Computed values

compound; space group; case; method; remark; result
CaSrF2; R-3m; -; PBEsol; -; "c13 27.43 GPa; c33 77.10 GPa; c44 20.16 GPa; Poisson's ratio νH in the Hill approximation 0.308; polycrystalline longitudinal sound velocity 4.650 km s⁻¹; speed of sound (shear waves, polycrystal) 2.449 km s⁻¹"
GeSi3; P3m1, No. 156; pressure: 8 GPa; B1WC; -; calculated band-gap energy 0.93 eV
intermetallic MgHfZrPd; P4mm, No. 99; -; r2SCAN+SOC; -; ΔHf -0.41 eV per atom
HfWCS; P-6m2, No. 187; -; r2SCAN+SOC; -; density of electronic states g(E) within roughly 0.2 eV on either side of the Fermi level 0.380 states/eV per atom
barium strontium germanide BaSrGe; F-43m, No. 216; -; LDA; -; frequency of the lowest Γ-point optical mode (negative values denote imaginary frequencies) 97.12 cm-1
Zr4Zn3In; P4/mmm; -; PBEsol; -; ΔHf -0.30 eV per atom
strontium magnesium fluoride; I41/a, No. 88; -; PBEsol; -; "frequency of the lowest Γ-point optical mode (negative values denote imaginary frequencies) 70.34 cm-1; ε∞ (isotropic average) 2.164; orientationally averaged refractive index in the long-wavelength limit 1.471; optical anisotropy Δn (ne − no) 0.006"
GeSi2; I41/amd, No. 141; -; r2SCAN; without LO-TO splitting; highest optical phonon frequency at Γ 489 cm-1